Formula, System, Method, Remark, Work function [eV]
niobium disulfide (NbS₂), freestanding sheet, DFT (PBEsol), -, 5.3
GeGa2Se4, sheet, TASK, doubtful, 5.1
WTeO₆, freestanding sheet, DFT (PBEsol), doubtful, 8.7
GeSeTe, "freestanding sheet, +1% biaxial strain in its plane", vdW-DF-cx, doubtful, 5.4
ReMo₂WS₈, "freestanding sheet, -1% uniaxial strain along a shortest lattice vector", r2SCAN meta-GGA, -, 4.2
WNbTe₄, "freestanding sheet, +2% uniaxial strain in its plane, at right angles to a shortest lattice vector", r2SCAN meta-GGA, -, 5.1
CoFePI, "freestanding sheet, +3% biaxial strain in its plane", optB88-vdW, doubtful, 3.3
vanadium(III) chloride (VCl₃), "freestanding sheet, on the lattice of TiCl3", r2SCAN meta-GGA, -, 6.5
MoTaS₂Se₂, "freestanding sheet, +2% uniaxial strain along a shortest lattice vector", r2SCAN meta-GGA, doubtful, 6.0
ReWSeS₃, "freestanding sheet, -1% uniaxial strain along a shortest lattice vector", TASK, doubtful, 4.1
SnZrS2Se2, sheet, DFT (PBEsol), doubtful, 6.0
GeBiGaTe4, sheet, DFT-LDA, doubtful, 5.0
TiCl3, sheet, WC, -, 5.1
SnZrSSe₃, "freestanding sheet, +1% uniaxial strain in its plane, at right angles to a shortest lattice vector", DFT-LDA, doubtful, 6.0
ordered GeS₁.₅Te₀.₅, "freestanding sheet, +0.8% biaxial strain in its plane", r2SCAN+rVV10, -, 5.4
NbSeTe, freestanding sheet, DFT-LDA, doubtful, 5.3
molybdenum ditelluride (MoTe₂), "freestanding sheet, +0.8% biaxial strain in its plane", r2SCAN meta-GGA, -, 4.8
TiOCl, sheet, r2SCAN meta-GGA, -, 5.2
ZrHfS₂Te₂, "freestanding sheet, +0.5% uniaxial strain in its plane, at right angles to a shortest lattice vector", r2SCAN meta-GGA, doubtful, 5.1
SnTiTeS₃, "freestanding sheet, on the lattice of ZrSnTeS3", DFT (PBEsol), doubtful, 5.8
ZrSiTe, sheet, DFT (PBEsol), -, 4.8
TiReS4, sheet, DFT (PBEsol), -, 5.8
Sn2SeTe, "sheet, on the lattice of Ge2SeTe", DFT (PBEsol), -, 3.3
ReMoS₄, "freestanding sheet, +4.5% biaxial strain in its plane", DFT (PBEsol), -, 4.4